Simulation summary

Task: estimate the DFT-PBE result for a (010)-oriented surface of Sr2PbO4-type SnCd₂O₄ (10.0 Å film).
Answer: computed VBM–CBM gap 0.66 eV

Task: estimate the DFT-HSE06 result for GaCuSSe (Cc, no. 9).
Answer: computed VBM–CBM gap 1.77 eV
In the lab, GaCuSSe (I-42d) shows an optical gap of 1.92 eV (temperature not clearly stated, probably 77 K, absorption).

Q: What does DFT-PBE give for an atomically thin sheet of PtS₂?
A: The computed VBM–CBM gap is 1.76 eV.

Task: estimate the DFT-PBEsol result for Mo₂CoW (C2/m, no. 12).
Answer: computed VBM–CBM gap 0.00 eV

Q: What does DFT (LDA) give for ZrHfBa₂S₃O₃ (Cmmm, no. 65)?
A: The computed VBM–CBM gap is 0.85 eV.

Task: estimate the HSEsol result for the (010) surface of BaSrZn2O2S2 (Amm2) (9.6 Å film).
Answer: computed VBM–CBM gap 3.13 eV

Q: What does DFT-PBEsol give for a (110)-oriented surface of CuNiCo (I4mm, no. 107) (7.1 Å film)?
A: The computed VBM–CBM gap is 0.00 eV.

Task: estimate the HSE06@PBE result for the (100) surface of Ga2AlAs3 (Imm2) (10.2 Å film).
Answer: computed VBM–CBM gap 1.50 eV

Q: What does DFT-HSE06 give for GeSi₂N₄ (P2₁/m, no. 11)?
A: The computed VBM–CBM gap is 5.28 eV.

Task: estimate the DFT-HSE06 result for TiZrHfGeO₈ (P222, no. 16).
Answer: computed VBM–CBM gap 4.58 eV

Task: estimate the DFT (LDA) result for TiMoS4 (Pm).
Answer: computed VBM–CBM gap 0.00 eV

Task: estimate the DFT-PBEsol result for a (100)-oriented surface of Sn₂Na (Fmmm, no. 69) (4.7 Å film).
Answer: computed VBM–CBM gap 0.00 eV